Computed values

tetragonal Sn13C [I-4m2, No. 119] / vdW-DF2 / ΔHf: 0.25 eV atom⁻¹
orthorhombic PNSe [I212121, No. 24] / MACE-MPA-0 (machine-learned potential) / ΔHf: 0.05 eV atom⁻¹
orthorhombic CGe3Si [Imm2, No. 44] / DFT (LDA) / ΔHf: 0.46 eV atom⁻¹
cubic Pt7Au [Fm-3m, No. 225] / N12 / ΔHf: 0.03 eV atom⁻¹
orthorhombic CoMo3 [Immm, No. 71] / DFT (r2SCAN) / ΔHf: 0.16 eV atom⁻¹
monoclinic Sc2Te3 [P21/m, No. 11] / DFT-PBEsol / ΔHf: -1.22 eV atom⁻¹
monoclinic Hg4S2SeTe [Cm, No. 8] / DFT (LDA) (remark: doubtful: it includes the strain energy of another functional's geometry) / ΔHf: -0.12 eV atom⁻¹
monoclinic Li2PbI4 [C2/m, No. 12] / rev-vdW-DF2 / ΔHf: -1.24 eV atom⁻¹
tetragonal SrPb2SnTe4 [P4/mmm, No. 123] / r2SCAN+rVV10 / ΔHf: -0.81 eV atom⁻¹
Mg3BN3 [P63/mmc] / WC / ΔHf: -1.04 eV atom⁻¹
trigonal InAl3P3As [P3m1, No. 156] / DFT-PBEsol / ΔHf: -0.43 eV atom⁻¹
CsRbTeSe [P3m1] / RPA@r2SCAN / ΔHf: -1.11 eV atom⁻¹